Crystal	Space group	System	Method	Remark	Result
gas-phase protolysis Ni(Me-amd)2 + HCOOH → Ni(Me-amd)(HCOO) + HMe-amd	-	HMe-amd: N,N'-dimethylacetamidine, Me-amd: N,N'-dimethylacetamidinate	PBE0-D3(BJ)//ωB97X-D3(BJ)	the same calculation in ωB97M-V missed its lab check on activation energies; the saddle lies below the separated products; spin-contaminated	activation enthalpy at 298 K (from separated reactants, singlet path) -46.6 kJ/mol
ZrSiO4	I41/amd, no. 141	(P_{Si} + Al_{Si}) complex, charge +1, spin 1/2, about Cs symmetry, nucleus: Si with 4 O at 1.63 Å, 3.32 Å from the atom with the most spin	HSE06	the isotropic part lacks core polarization	isotropic ²⁹Si hyperfine coupling a 1.44 MHz; axial ²⁹Si hyperfine coupling b (A∥ = a + 2b) -0.32 MHz
GaN in the flat-layer P6_3/mmc-type hexagonal structure (planarity imposed), with Li on 8.33% and P on 8.33% of cation sites	-	fully relaxed, single Ga40Li4P4N48 SQS	r2SCAN	not checked against measurements	lattice constant a 3.290 Å; lattice constant c 4.634 Å
wurtzite AlN	P63mc	Si on Al's site next to Zr on Al's site, charge +1, spin 1/2, about C1 symmetry, nucleus: Zr with 5 N at 2.03 to 2.73 Å, part of the defect and with the most spin	HSE06	hardly checked against measurements for such a metal; the orbital term is left out, and may be large; the isotropic part lacks core polarization	axial ⁹¹Zr hyperfine coupling b (A∥ = a + 2b) 18.0 MHz
HCOOH* dissociation to CHOH* + O* on CH2CHCH2/Ru(0001) with 2.9 CH2CHCH2 species/nm²	-	surface cell area 1.02 nm²	rev-vdW-DF2	this method missed its lab check on clean surfaces' barriers	activation barrier from the adsorbed reactant 0.64 eV; energy of the transition state less that on the clean surface, both relative to the gas 0.11 eV
HfZrO4	Pc	F on O's site next to La on Hf's site, polar orthorhombic phase, Hf and Zr in alternate (001) planes, charge +1, spin 1/2, on the O site with 1 Hf and 2 Zr at a mean 2.11 Å, about C1 symmetry, nucleus: O with 2 Hf at 2.03 to 2.15 Å and 1 Zr at 2.16 Å, 4.55 Å from the atom with the most spin	DD-PBE0 on HSE06 geometries	a lower, rearranged state exists	isotropic ¹⁷O hyperfine coupling a -3.16 MHz; axial ¹⁷O hyperfine coupling b (A∥ = a + 2b) -3.94 MHz; quadrupole coupling eQVzz/h of ¹⁷O 1.35 MHz; net spin on the atom (in its Voronoi cell) 0.022 electrons
corundum (Al2O3)	-	(Hf_{Al} + Hf_{Al}) complex, charge -1, spin 1/2, about Ci symmetry, nucleus: Al with 6 O at 1.84 to 2.00 Å, 2.91 Å from the atom with the most spin, mean of 2 alike	PBEsol on HSE06 geometries	-	quadrupole coupling eQVzz/h of ²⁷Al 2.59 MHz; net spin on the atom (in its Voronoi cell) 0.004 electrons
amorphous Al2O3/amorphous In3GaZn2O8 heterostructure	-	O atom (bonded to 1 H at 0.97 Å and 2 Al at 1.79 to 1.85 Å; bonded to the added H; 3.8 Å into the amorphous Al2O3 from the interface) at an O vacancy with added H (charge +3; 4.7 Å into the amorphous Al2O3 from the interface) in a stack	PBEsol ΔSCF on HSE06 geometries	atoms' shifts narrowly missed their lab check; one small model of the interface; includes a wider rearrangement of the stack; atoms move off their sites; the passivant doesn't stay bonded at the defect	core-level O 1s binding-energy shift (relative to the same atom without the defect) 2.57 eV; initial-state part of the O 1s shift (relative to the same atom without the defect) 2.16 eV; final-state (screening) part of the O 1s shift (relative to the same atom without the defect) 0.41 eV
SiO2/Si3N4 stack	-	Si atom (bonded to 3 N at 1.76 to 2.03 Å; 3.7 Å from the defect's centre; 5.4 Å into the amorphous Si3N4 from the other interface) at an N vacancy (charge -3; 5.8 Å into the amorphous Si3N4 from the interface) in a stack	HSE06	one small model of the interface; atoms move off their sites; a lower structure may be missing	intrinsic-atomic-orbital (IAO) charge of Si (ground state) 0.58 e
the aqueous reaction CH3C(O)OOH + SiH2F(SiH3) → CH3COOH + SiHF(OH)(SiH3)	-	undissociated molecules at 1 mol/L in pure water, no explicit solvent	LC-ωPBE-D3(BJ)/SMD//B3LYP-D4	checked against only a few measurements	Gibbs energy of reaction at 25 °C -443.2 kJ/mol
gaseous MoO(NMe2)	-	name: (dimethylamido)oxomolybdenum	G0W0@ωB97X-D3(BJ)//ωB97X-D3(BJ)	not checked against measurements	binding energy of occupied level 1 (counted from the highest, with levels of like energy grouped) 7.4 eV; binding energy of occupied level 2 (counted from the highest, with levels of like energy grouped) 8.0 eV; binding energy of occupied level 3 (counted from the highest, with levels of like energy grouped) 8.6 eV; binding energy of occupied level 4 (counted from the highest, with levels of like energy grouped) 9.3 eV; binding energy of occupied level 5 (counted from the highest, with levels of like energy grouped) 9.9 eV; binding energy of occupied level 6 (counted from the highest, with levels of like energy grouped) 11.0 eV
β-ZrF4(100) with one added ZrF4 unit	-	reaction Zr(acnac)2* + 2 F* → ZrF2(acnac)2(g) (acnac = 4-iminopent-2-en-2-olate) at the added Zr atom (originally bonded to 6 F), 1.54 nm² cell	RPBE//r²SCAN+rVV10	not checked against measurements	desorption energy of the etch product 0.27 eV